| crystal | case | theory | minimum center–ligand bond length r(Te–Br) [Å] | longest center-to-ligand Te–Br distance [Å] | smallest Br–Te–Br bond angle [degrees] | widest Br–Te–Br angle [degrees] |
|---|---|---|---|---|---|---|
| gaseous TeBr4 | name: tellurium tetrabromide | ωB97X-D3(BJ) | 2.432 | 2.584 | 89 | 177 |
| gaseous TeBr3⁻ | singlet, anion of: tellurium tribromide | ωB97X-D3(BJ) | 2.487 | 2.699 | 91 | 178 |